Calculated properties

## Ga6PNSb4 (C222)
MACE-MPA-0 (machine-learned potential) results
Hill-averaged shear modulus GH: 24.08 GPa
modulus of elasticity (Hill average): 63.51 GPa
highest Gamma-point phonon wavenumber of the calculated cell: 383.3 cm⁻¹
mixing energy relative to Ga3NSb2 and Ga3PSb2 in the I-4m2 structure: 4.714 meV per atom
Voigt-Reuss-Hill Poisson ratio ν_VRH: 0.319
Vickers hardness (empirical model): 3.636 GPa

## Mn3Ni (Pm-3m)
PET-OMat-S (machine-learned potential) results
Hill-averaged shear modulus GH: 90.60 GPa
modulus of elasticity (Hill average): 228.6 GPa
second-order elastic constant C11: 220.6 GPa
second-order elastic constant C12: 129.3 GPa
second-order elastic constant C44: 142.9 GPa
Voigt-Reuss-Hill Poisson ratio ν_VRH: 0.262

## Sc2In2S (R-3m, no. 166)
PET-MAD-S 1.6 (machine-learned potential) results
Hill-averaged shear modulus GH: 24.10 GPa
modulus of elasticity (Hill average): 64.28 GPa
second-order elastic constant C11: 105.1 GPa
second-order elastic constant C12: 24.02 GPa
second-order elastic constant C13: 45.92 GPa
second-order elastic constant C33: 159.3 GPa

## ScCu2Ga3 (P6/mmm, no. 191)
PET-OMat-S (machine-learned potential) results
Hill-averaged shear modulus GH: 50.26 GPa
modulus of elasticity (Hill average): 127.7 GPa
second-order elastic constant C11: 145.0 GPa
second-order elastic constant C12: 53.82 GPa
second-order elastic constant C13: 59.21 GPa
second-order elastic constant C33: 212.2 GPa

## HfSiC2 (Cm, no. 8)
PBEsol results
Hill-averaged shear modulus GH: 33.39 GPa
modulus of elasticity (Hill average): 94.17 GPa
Voigt-Reuss-Hill Poisson ratio ν_VRH: 0.410
longitudinal sound velocity vl (polycrystalline): 5.409 km s⁻¹
aggregate shear-wave velocity VS: 2.112 km s⁻¹

## chalcopyrite AgTlSe2 (I-42d)
PET-OMAD-S (machine-learned potential) results
Hill-averaged shear modulus GH: 14.09 GPa
modulus of elasticity (Hill average): 38.50 GPa
second-order elastic constant C11: 57.75 GPa
second-order elastic constant C12: 42.42 GPa
second-order elastic constant C13: 42.78 GPa
second-order elastic constant C33: 59.08 GPa

## V3SnC2 (P63/mmc)
PET-MAD-S 1.6 (machine-learned potential) results
Hill-averaged shear modulus GH: 107.9 GPa
modulus of elasticity (Hill average): 268.3 GPa
second-order elastic constant C11: 344.8 GPa
second-order elastic constant C12: 113.7 GPa
second-order elastic constant C13: 90.37 GPa
second-order elastic constant C33: 298.2 GPa

## CaInFeF6 (P312, no. 149)
SevenNet-l3i5 (machine-learned potential) results
Hill-averaged shear modulus GH: 9.23 GPa
modulus of elasticity (Hill average): 24.85 GPa
second-order elastic constant C11: 57.21 GPa
second-order elastic constant C12: 37.38 GPa
second-order elastic constant C13: 16.02 GPa
second-order elastic constant C33: 24.96 GPa

## ordered In0.25Al0.75Bi (P3m1, no. 156)
PBEsol results
Hill-averaged shear modulus GH: 19.23 GPa
modulus of elasticity (Hill average): 49.92 GPa
second-order elastic constant C11: 68.54 GPa
second-order elastic constant C12: 30.73 GPa
second-order elastic constant C13: 22.58 GPa
second-order elastic constant C33: 82.39 GPa

## LiIrTe2 (P-3m1, no. 164)
PET-OMAD-S (machine-learned potential) results
Hill-averaged shear modulus GH: 31.91 GPa
modulus of elasticity (Hill average): 79.23 GPa
second-order elastic constant C11: 144.9 GPa
second-order elastic constant C12: 59.54 GPa
second-order elastic constant C13: 30.75 GPa
second-order elastic constant C33: 39.59 GPa

## TiOsIrAl (F-43m, no. 216)
PET-OMAD-S (machine-learned potential) results
Hill-averaged shear modulus GH: 127.4 GPa
modulus of elasticity (Hill average): 323.3 GPa
second-order elastic constant C11: 386.5 GPa
second-order elastic constant C12: 155.6 GPa
second-order elastic constant C44: 136.1 GPa
Voigt-Reuss-Hill Poisson ratio ν_VRH: 0.268

## LaY3Ni4 (Cm, no. 8)
MACE-MPA-0 (machine-learned potential) results
Hill-averaged shear modulus GH: 22.63 GPa
modulus of elasticity (Hill average): 61.37 GPa
highest Gamma-point phonon wavenumber of the calculated cell: 164.4 cm⁻¹
mixing energy relative to LaNi and YNi in the Cmcm structure: 5.645 meV per atom
Voigt-Reuss-Hill Poisson ratio ν_VRH: 0.356
longitudinal sound velocity vl (polycrystalline): 3.988 km s⁻¹